Calculated properties

According to r²SCAN+rVV10, a 6-atom Mn cluster on bare β-Mo2N(001) (unreacted with the surface) (remark: this method missed its lab check; rests on an intact structure that is metastable against reacting with the surface; the slab's magnetism may be an artefact) has an energy of the heaped or upright form relative to the flat-lying form of 0.73 eV.
At the PBEsol level, a 6-atom In cluster on bare cubic TaN(100), distorted (unreacted with the surface) (remark: the same calculation in r2SCAN+rVV10 missed its lab check; a soft, vacancy-free slab, unlike the real crystal) shows an energy of the heaped or upright form relative to the flat-lying form of 0.52 eV.
At the r²SCAN+rVV10 level, a 5-atom Bi cluster on Ag(111) (unreacted with the surface) (remark: this method missed its lab check) shows an energy of the heaped or upright form relative to the flat-lying form of 0.94 eV.
At the PBEsol level, a 3-atom Sn cluster on monolayer 1T-PtSe2 (unreacted with the surface) (remark: the same calculation in r2SCAN+rVV10 missed its lab check) shows an energy of the heaped or upright form relative to the flat-lying form of 0.17 eV.
According to r²SCAN+rVV10, a supported Ni4 cluster on the bare (10-10) facet of ZnO in the wurtzite (B4) structure (no reaction with the surface) (remark: this method missed its lab check; the program warned about an electronic state; the flat form isn't level) has an energy of the heaped or upright form relative to the flat-lying form of 0.14 eV.
At the r²SCAN+rVV10 level, the clean TiC(100) surface with an adsorbed Nb_4 cluster (no reaction with the surface) (remark: this method missed its lab check; the heaped form may be barely stable, or a saddle) shows an energy of the heaped or upright form relative to the flat-lying form of 2.81 eV.
At the r²SCAN+rVV10 level, the clean GaN(10-10) surface with an adsorbed Zn_6 cluster (no reaction with the surface) (remark: this method missed its lab check; a larger cell may hold a lower, longer shape) shows an energy of the heaped or upright form relative to the flat-lying form of 0.48 eV.
At the r²SCAN+rVV10 level, the clean RuAl(110) surface with an adsorbed Al_5 cluster (no reaction with the surface) (remark: this method missed its lab check; a larger cell may hold a lower, longer shape; the slab's magnetism may be an artefact) shows an energy of the heaped or upright form relative to the flat-lying form of 1.28 eV.
According to r²SCAN+rVV10, Ti_3 cluster on the clean m-HfO₂(-111) surface (no reaction with the surface) (remark: this method missed its lab check) has an energy of the heaped or upright form relative to the flat-lying form of 1.54 eV.
According to PBEsol, Re_5 on one layer of hexagonal BN (h-BN) (no reaction with the surface) (remark: the same calculation in r2SCAN+rVV10 missed its lab check; the flat form may be barely stable, or a saddle) has an energy of the heaped or upright form relative to the flat-lying form of -2.59 eV.
According to r²SCAN+rVV10, Sn_6 on Mo(110)-(2×1)-O (0.5 ML, threefold hollow sites) (no reaction with the surface) (remark: this method missed its lab check; a larger cell may hold a lower, longer shape; rests on an intact structure that is metastable against reacting with the surface) has an energy of the heaped or upright form relative to the flat-lying form of 0.56 eV.
According to HSE06+D3(BJ)//r²SCAN+rVV10, a 4-atom Nb cluster on α-cristobalite SiO2(101) with 4.9 single silanols per nm² (unreacted with the surface) (remark: the same calculation in r2SCAN+rVV10 missed its lab check; may include a change of the surface itself; rests on an intact structure that is metastable against reacting with the surface; a lower structure may have been missed; the heaped form may be barely stable, or a saddle) has an energy of the heaped or upright form relative to the flat-lying form of 0.65 eV.
At the rev-vdW-DF2 level, a 4-atom tantalum cluster on the bare (110) surface of rutile TiO₂ (no reaction with the surface) (remark: the same calculation in r2SCAN+rVV10 missed its lab check; rests on an intact structure that is metastable against reacting with the surface; depends on the slab's thickness) shows an energy of the heaped or upright form relative to the flat-lying form of 2.01 eV.
According to PBEsol, cluster of 5 In atoms on Rh(111) (no reaction with the surface) (remark: the same calculation in r2SCAN+rVV10 missed its lab check) has an energy of the heaped or upright form relative to the flat-lying form of 1.09 eV.
At the PBEsol level, cluster of 4 Zn atoms on Ir(111) (no reaction with the surface) (remark: the same calculation in r2SCAN+rVV10 missed its lab check; a larger cell may hold a lower, longer shape) shows an energy of the heaped or upright form relative to the flat-lying form of 0.99 eV.
At the r²SCAN+rVV10 level, a 4-atom In cluster on bare RuO2(110) (unreacted with the surface) (remark: this method missed its lab check; the slab's magnetism may be an artefact) shows an energy of the heaped or upright form relative to the flat-lying form of 0.52 eV.